rev-vdW-DF2 gives the reaction MoOCl3* + B* → MoOCl2* + BCl* on Mo(110) (remark: this method missed its lab check; only an estimate, as no saddle converged) an energy barrier measured from the isolated adsorbed reactants of 1.13 eV. rev-vdW-DF2 predicts that the reaction Ru(dmpd)2* + O* → Ru(CH3C(CH)CHC(CH2)CH3)(dmpd)* + OH* on Ru(10-15) (dmpd: 2,4-dimethylpentadienyl) (remark: this method missed its lab check; a much lower path may exist) has an energy barrier measured from the isolated adsorbed reactants of 1.58 eV.